Simulation summary

crystal & system & functional & remark & O 1s XPS peak position on a binding-energy scale zeroed at the adsorbate-free surface's vacuum level and calibrated with one measured line [eV] & O 1s CLS relative to the substrate component [eV] \\
\hline
dried amorphous SiO2, with strained, exposed Si and 1.4 free OH per nm² & O atom (bonded to C and Si, and to Si of the surface) of intact adsorbed SiMe3(OMe), coverage 0.69 per nm² & PBEsol ΔSCF on r2SCAN+rVV10 geometries & its lab check passed, but had no case like this; one small patch, and a learned potential made the glass; the surface is metastable, as it has a lower form & 540.07 & 1.90 \\
bare monoclinic HfO2(-111) & surface O atom (bonded to 2 Hf, and to C of the adsorbate; level with the adsorbate-free surface's top heavy atom) beside intact adsorbed Mo(CO)6, coverage 0.76 per nm² & HSE06 ΔSCF on r2SCAN+rVV10 geometries & its lab check passed, but had no case like this & 536.61 & 1.13 \\
hydroxylated α-Al2O3(0001) termination with 15.3 μ-OH/nm² & surface O atom (bonded to H and Al, and to Ta of the adsorbate; donating an H bond to O; 0.8 Å above the adsorbate-free surface's top heavy atom) beside intact adsorbed TaCl5, 0.73 nm⁻² coverage & PBEsol ΔSCF on r2SCAN+rVV10 geometries & its lab check passed, but had no case like this; a bond of the surface opens & 535.81 & 1.47 \\